At the revTPSS level, the Ga$_{Cd}$ defect in BeCd$_3$Te$_4$ in P$\bar{4}$3m (1 of 12 replaced) (remark: doubtful: it includes the strain energy of another functional's geometry) shows a ΔE$_{sub}$ of 0.98 eV.
According to r2SCAN+rVV10, the Li$_{Ni}$ defect in Ru$_2$PtNiAl$_4$ in P4/mmm (1 of 4 replaced) has a ΔE$_{sub}$ of 0.97 eV.